{"formula": "Cs2GeO2Te", "sg": "Cmc21", "case": "temperature: 300", "xc": "Boltzmann equation in PET-MAD, on a structure that the potential relaxed and DFT didn't", "share of the lattice thermal conductivity that is tunnelling between modes at 300 K by the Boltzmann equation in a learned potential [%]": 24, "share of the heat-carrying phonons' scattering that is by four-phonon collisions at 300 K by the Boltzmann equation in a learned potential [%]": 23, "free path beyond which half of the heat is carried at 300 K by the Boltzmann equation in a learned potential [nm]": 3.4}
{"formula": "Tl2TeCl6", "sg": "Fm-3m", "xc": "DFT-r2SCAN", "electron effective mass [electron masses]": 0.59}
{"formula": "CaZn2N2", "sg": "P-3m1, #164", "xc": "r2SCAN+rVV10", "volume [Å³ per atom]": 12.1}
{"formula": "TlAlO2", "sg": "Fd-3m, #227", "xc": "DFT-r2SCAN", "hole mass in the heaviest direction [mₑ]": 2.16, "holes' distance to the next band at their edge [eV]": 0.70, "electrons' least distance to the next band, among the states near their edge [eV]": 0.92, "holes' least distance to the next band, among the states near their edge [eV]": 0.00, "distance from the electrons' edge to the other spin's [eV]": 0.00, "distance from the holes' edge to the other spin's [eV]": 0.00}
{"formula": "ScWC2", "sg": "P6_3/mmc, #194", "xc": "DFT-PBEsol", "density [g/cm³]": 9.67, "states at Fermi level [per eV per atom]": 0.72}
{"formula": "LaInSb2", "sg": "Cmcm, #63", "xc": "DFT-r2SCAN", "density [g/cm³]": 6.53, "energy above competing phases [meV/atom]": 58, "cohesive energy [eV/atom]": 3.69, "states at Fermi level [per eV per atom]": 0.23}
{"formula": "KVO3", "sg": "Pbcm, #57", "xc": "DFT-r2SCAN", "highest vibration at Γ, without the longitudinal shift [cm⁻¹]": 1001, "strongest Raman line between 700 and 1400 cm⁻¹ [cm⁻¹]": 972, "scattering efficiency of the strongest Raman line between 700 and 1400 cm⁻¹ [10⁻⁹ per cm and steradian]": 291.6, "scattering efficiency of all the Raman lines between 700 and 1400 cm⁻¹, longitudinal ones aside [10⁻⁹ per cm and steradian]": 336.3, "share of the strongest Raman line between 700 and 1400 cm⁻¹ in the spectrum's area [%]": 35}
{"formula": "NbSeS3", "sg": "P1, #1", "xc": "GLLB-SC", "calculated excess of the least direct gap over the band gap in GLLB-SC [eV]": 0.42}